At the RPBE on r²SCAN geometries level, dissolved Au in TaSi2 (P6222) (rich limits set by the pure elements or spontaneous vacancies, ignoring other compounds) (remark: not checked against measurements) shows a Q_int (equilibrium, Ta-rich, from the most stable site) of 4.91 eV and a Q_int (equilibrium, Si-rich, from the most stable site) of 4.24 eV. At the PBEsol on r²SCAN geometries level, W solute in N1 Ti1 (Fm-3m) (rich limits set by the pure elements or spontaneous vacancies, ignoring other compounds) (remark: not checked against measurements) shows a Q_int (equilibrium, Ti-rich, from the most stable site) of 10.59 eV and a Q_int (equilibrium, N-rich, from the most stable site) of 13.13 eV. According to r²SCAN, dissolved Ti in W2C (P-31m) (rich limits set by the pure elements or spontaneous vacancies, ignoring other compounds) (remark: not checked against measurements) has a Q_int (equilibrium, W-rich, from the most stable site) of 7.51 eV and a Q_int (equilibrium, C-rich, from the most stable site) of 7.55 eV. According to optB86b-vdW on r²SCAN geometries, Au solute in Ni1 Si1 (Pnma) (rich limits set by the pure elements or spontaneous vacancies, ignoring other compounds) (remark: not checked against measurements) has a Q_int (equilibrium, Ni-rich, from the most stable site) of 3.99 eV and a Q_int (equilibrium, Si-rich, from the most stable site) of 3.70 eV. At the RPBE on r²SCAN geometries level, dissolved Li in WC (P-6m2) (rich limits set by the pure elements or spontaneous vacancies, ignoring other compounds) (remark: not checked against measurements) shows a Q_int (equilibrium, W-rich, from the most stable site) of 4.94 eV and a Q_int (equilibrium, C-rich, from the most stable site) of 4.94 eV. At the RPBE on r²SCAN geometries level, Mn solute in N1 Ta2 (P-31m) (rich limits set by the pure elements or spontaneous vacancies, ignoring other compounds) (remark: not checked against measurements) shows a Q_int (equilibrium, Ta-rich, from the most stable site) of 4.78 eV and a Q_int (equilibrium, N-rich, from the most stable site) of 5.96 eV. According to optB86b-vdW on r²SCAN geometries, Ru solute in B2 Hf1 (P6/mmm) (rich limits set by the pure elements or spontaneous vacancies, ignoring other compounds) (remark: not checked against measurements; may not be converged with the cell's size; this route is in doubt) has a Q_int (equilibrium, Hf-rich, from the most stable site) of 7.50 eV and a Q_int (equilibrium, B-rich, from the most stable site) of 10.62 eV. According to optB86b-vdW on r²SCAN geometries, Mo solute in N1 Nb1 (P-6m2) (rich limits set by the pure elements or spontaneous vacancies, ignoring other compounds) (remark: not checked against measurements) has a Q_int (equilibrium, Nb-rich, from the most stable site) of 12.06 eV and a Q_int (equilibrium, N-rich, from the most stable site) of 14.73 eV. At the r²SCAN level, Zn solute in Si3 Ti5 (P6_3/mcm) (rich limits set by the pure elements or spontaneous vacancies, ignoring other compounds) (remark: not checked against measurements) shows a Q_int (equilibrium, Ti-rich, from the most stable site) of 2.63 eV and a Q_int (equilibrium, Si-rich, from the most stable site) of 1.76 eV. According to optB86b-vdW on r²SCAN geometries, dissolved W in Ta2C (P-3m1) (rich limits set by the pure elements or spontaneous vacancies, ignoring other compounds) (remark: not checked against measurements) has a Q_int (equilibrium, Ta-rich, from the most stable site) of 9.77 eV and a Q_int (equilibrium, C-rich, from the most stable site) of 10.76 eV. At the optB86b-vdW on r²SCAN geometries level, dissolved Pt in ZrN (Fm-3m) (rich limits set by the pure elements or spontaneous vacancies, ignoring other compounds) (remark: not checked against measurements) shows a Q_int (equilibrium, Zr-rich, from the most stable site) of 7.84 eV and a Q_int (equilibrium, N-rich, from the most stable site) of 7.78 eV. At the r²SCAN level, Ta solute in Hf1 N1 (Fm-3m) (rich limits set by the pure elements or spontaneous vacancies, ignoring other compounds) (remark: not checked against measurements) shows a Q_int (equilibrium, Hf-rich, from the most stable site) of 12.14 eV and a Q_int (equilibrium, N-rich, from the most stable site) of 13.03 eV. At the r²SCAN level, dissolved Al in Mo2C (Pbcn) (rich limits set by the pure elements or spontaneous vacancies, ignoring other compounds) (remark: not checked against measurements) shows a Q_int (equilibrium, Mo-rich, from the most stable site) of 5.14 eV and a Q_int (equilibrium, C-rich, from the most stable site) of 5.39 eV. At the r²SCAN level, Ru solute in N1 V2 (P-31m) (rich limits set by the pure elements or spontaneous vacancies, ignoring other compounds) (remark: not checked against measurements) shows a Q_int (equilibrium, V-rich, from the most stable site) of 4.75 eV and a Q_int (equilibrium, N-rich, from the most stable site) of 6.39 eV. At the RPBE on r²SCAN geometries level, dissolved Cu in ZrB2 (P6/mmm) (rich limits set by the pure elements or spontaneous vacancies, ignoring other compounds) (remark: not checked against measurements; may not be converged with the cell's size; this route is in doubt) shows a Q_int (equilibrium, Zr-rich, from the most stable site) of 8.06 eV and a Q_int (equilibrium, B-rich, from the most stable site) of 7.36 eV. According to r²SCAN, dissolved Cu in TaC (Fm-3m) (rich limits set by the pure elements or spontaneous vacancies, ignoring other compounds) (remark: not checked against measurements) has a Q_int (equilibrium, Ta-rich, from the most stable site) of 5.95 eV and a Q_int (equilibrium, C-rich, from the most stable site) of 6.27 eV. According to RPBE on r²SCAN geometries, dissolved W in TaN (P-6m2) (rich limits set by the pure elements or spontaneous vacancies, ignoring other compounds) (remark: not checked against measurements) has a Q_int (equilibrium, Ta-rich, from the most stable site) of 13.75 eV and a Q_int (equilibrium, N-rich, from the most stable site) of 15.64 eV. At the RPBE on r²SCAN geometries level, W solute in N1 Ti2 (P4_2/mnm) (rich limits set by the pure elements or spontaneous vacancies, ignoring other compounds) (remark: not checked against measurements) shows a Q_int (equilibrium, Ti-rich, from the most stable site) of 5.44 eV and a Q_int (equilibrium, N-rich, from the most stable site) of 7.21 eV. According to optB86b-vdW on r²SCAN geometries, W solute in N3 Nb4 (I4/mmm) (rich limits set by the pure elements or spontaneous vacancies, ignoring other compounds) (remark: not checked against measurements; this route is in doubt) has a Q_int (equilibrium, Nb-rich, from the most stable site) of 9.14 eV and a Q_int (equilibrium, N-rich, from the most stable site) of 11.15 eV. At the PBEsol on r²SCAN geometries level, Ti solute in Mo1 N1 (Pnma) (rich limits set by the pure elements or spontaneous vacancies, ignoring other compounds) (remark: not checked against measurements; the perfect host can distort, which makes this less sure; this route is in doubt) shows a Q_int (equilibrium, Mo-rich, from the most stable site) of 9.44 eV and a Q_int (equilibrium, N-rich, from the most stable site) of 10.51 eV. According to PBEsol on r²SCAN geometries, dissolved Ru in Nb2N (P-31m) (rich limits set by the pure elements or spontaneous vacancies, ignoring other compounds) (remark: not checked against measurements; a lower, disordered structure isn't counted; this route is in doubt) has a Q_int (equilibrium, Nb-rich, from the most stable site) of 4.37 eV and a Q_int (equilibrium, N-rich, from the most stable site) of 5.97 eV. At the r²SCAN level, dissolved Co in NbC (Fm-3m) (rich limits set by the pure elements or spontaneous vacancies, ignoring other compounds) (remark: not checked against measurements; this route is in doubt) shows a Q_int (equilibrium, Nb-rich, from the most stable site) of 4.00 eV and a Q_int (equilibrium, C-rich, from the most stable site) of 4.06 eV. According to r²SCAN, Al solute in Si2 W1 (I4/mmm) (rich limits set by the pure elements or spontaneous vacancies, ignoring other compounds) (remark: not checked against measurements; may not be converged with the cell's size; this route is in doubt) has a Q_int (equilibrium, W-rich, from the most stable site) of 7.44 eV and a Q_int (equilibrium, Si-rich, from the most stable site) of 6.97 eV. According to RPBE on r²SCAN geometries, W solute in B2 Ti1 (P6/mmm) (rich limits set by the pure elements or spontaneous vacancies, ignoring other compounds) (remark: not checked against measurements; may not be converged with the cell's size; this route is in doubt) has a Q_int (equilibrium, Ti-rich, from the most stable site) of 12.28 eV and a Q_int (equilibrium, B-rich, from the most stable site) of 15.39 eV. At the r²SCAN level, Ag solute in Co1 Si2 (Fm-3m) (rich limits set by the pure elements or spontaneous vacancies, ignoring other compounds) (remark: not checked against measurements; this route is in doubt) shows a Q_int (equilibrium, Co-rich, from the most stable site) of 3.20 eV and a Q_int (equilibrium, Si-rich, from the most stable site) of 3.76 eV. At the r²SCAN level, Si solute in Mo2 N1 (I4_1/amd) (rich limits set by the pure elements or spontaneous vacancies, ignoring other compounds) (remark: not checked against measurements; the host's order may not be its lowest; the perfect host can distort, which makes this less sure; a lower, rearranged form of the interstitial may be missing; a lower, disordered structure isn't counted; this route is in doubt) shows a Q_int (equilibrium, Mo-rich, from the most stable site) of 4.79 eV and a Q_int (equilibrium, N-rich, from the most stable site) of 4.82 eV. According to PBEsol on r²SCAN geometries, Si solute in Ta (Im-3m) (remark: the same calculation in r2SCAN missed its lab check) has an equilibrium interstitial diffusion activation energy Q, measured from its lowest-energy site of 3.49 eV. According to r²SCAN, dissolved Si in Ta4N5 (I4/m) (rich limits set by the pure elements or spontaneous vacancies, ignoring other compounds) (remark: not checked against measurements) has a Q_int (equilibrium, Ta-rich, from the most stable site) of 4.46 eV and a Q_int (equilibrium, N-rich, from the most stable site) of 6.42 eV.